formula, space group, system, theory, remark, result
"HfO2(001) (monoclinic, hydroxylated, 7.6 bridging OH/nm²)", -, "band of the skeletal bend at Hf bonded to three Cl and three O (mixed with the bend of OH bonded to three Hf; antisymmetric Hf-O stretch of O bonded to three Hf; one mode per cell) at the reacting site after the step O-H* + HfCl4 → O-HfCl3* + HCl, in-plane cell area of 1.1 nm²", rev-vdW-DF2, "such values missed their lab check in r2SCAN+rVV10; the product may have lower forms; less sure, as it couples to atoms that were held", harmonic frequency 545 cm^-1
one Na atom on substrate-free monolayer 1H-WS2 with an isolated O_S point defect in the top S sublayer, -, -, r²SCAN+rVV10, not checked against measurements, "permeation barrier through the sheet from the upper side, relative to the adsorption site where the atom lands 8.43 eV; Eb(bottom→top) through the sheet, referenced to the landing site 8.05 eV"
zirconium diboride, No. 191, interstitial aluminum, PBEsol on r²SCAN geometries, not checked against measurements; may not be converged with the cell's size; it pushes an atom of B off its site, impurity formation energy of Al with μ_Al = E_bulk(Al) 8.26 eV
surface reaction cyclo[CCCH2CH2CCCHCH](a) → CCH2CH2CCCHCHC(a) on the Ru(0001) facet, -, -, harmonic transition-state theory on r²SCAN+rVV10//rev-vdW-DF2, the same calculation in rev-vdW-DF2 missed its lab check on barriers, lg(k_fwd/s⁻¹) at 200 °C 8.4; lg(k_fwd/s⁻¹) at 300 °C 9.3; lg(k_fwd/s⁻¹) at 400 °C 9.9; log10 of the reverse rate constant in s⁻¹ at 300 °C 0.4